DFT results

According to SCAN, wurtzite aluminium nitride(10-10) (16.2 Å film) has an electron affinity χ of 2.71 eV. When AlN (P63mc) is measured, the electron affinity is 1.9 eV.
According to LDA, the (010) surface of Si2GeN4 (space group P21/m) (4.4 Å film) has a valence band maximum below the vacuum level of 6.14 eV.
At the GGA-PBEsol level, ordered In0.75Ga0.25P0.25As0.5Sb0.25 (space group Pm, No. 6) shows a formation energy per atom of -0.17 eV per atom.
At the GGA-PBE level, Fe2O3 (diiron trioxide) (space group R-3c, No. 167) shows a net spin moment of 0.41 μB per atom. As measured, Fe2O3 (phase not stated) has a saturation moment per atom of 0.48 μB (saturation moment at 0 K, printed per Fe atom, ferromagnetic form).
At the r²SCAN level, Nb2MoCN2(11-20) (space group P-6m2, No. 187) (5.9 Å film) shows a work function φ of 4.13 eV.
According to GGA-PBEsol, the point defect Ge(Si) in NiSi (nickel monosilicide) (space group Pmmn, No. 59) (1 in 16) has a density of states N(E) averaged over approximately EF ± 0.4 eV of 0.289 states/eV per atom.
At the GGA-PBEsol level, a neutral Si vacancy (site 2 of 2) in HfSi5N8 (space group I-4) (28-atom cell) (remark: doubtful: the cell, or its vacuum, may be too small for this result) shows a total spin moment ms of the cell of 2 μ_B and a largest atomic spin magnetic moment of 0.398 μ_B.
At the LDA level, the (101) surface of TlSe-type TlInTe2 (space group I4/mcm) (10.7 Å film) shows a mean distance to the closest neighbouring atom of 2.869 Å, a distance between the top and bottom atomic planes of the slab of 8.792 Å and a minimum interatomic distance of 2.627 Å.
At the GGA-PBEsol level, the (100) surface of ZrO2 (space group P42/nmc) (7.2 Å film) shows an electron affinity χ of 2.46 eV. When ZrO2 (phase not stated) is measured, the electron affinity is 2.4 eV.
At the MACE-MPA-0 (machine-learned potential) level, Na3TaNb2O9 (space group P-3m1, No. 164) (remark: doubtful: the cell and its end members may not have kept one structure) shows a mixing enthalpy with respect to Pm-3m NaTaO3 and Pm-3m NaNbO3 of -1.367 meV atom⁻¹.
According to PET-OMat-S (machine-learned potential), the neutral point defect Zr(Hf) in ordered Hf0.5Zr0.5N (space group I41/amd, No. 141) (32-atom cell, from the pure elements) has a defect formation energy of -0.04 eV.
At the HSE06@PBE level, rutile germanium(IV) oxide(100) (11.2 Å film) shows a valence band maximum below the vacuum level of 9.71 eV.
At the GGA-PBE level, Hf2S (dihafnium sulfide) (space group Cmcm, No. 63) (under -0.75% of biaxial strain in the (11-20) plane) shows an a-axis length of 3.406 Å, a lattice parameter b of 5.814 Å and a lattice parameter c of 11.70 Å.
At the r²SCAN level, ordered Hf3Zr0.5Ti0.5CN3 (space group Pm, No. 6) (remark: doubtful: it includes the strain energy of another functional's geometry) shows a formation energy per atom of -1.73 eV per atom.
At the GGA-PBE level, Si2CGe(010) (space group Cm, No. 8) (8.6 Å film) shows an E_surf of 0.92 J/m².
At the HSE level, the (10-10) surface of Sn3SeTe2 (space group P-3m1) (11.3 Å film) (remark: doubtful: the step to a band edge, which was taken from another method's bands, may not hold here) shows a computed bandgap of 0.34 eV.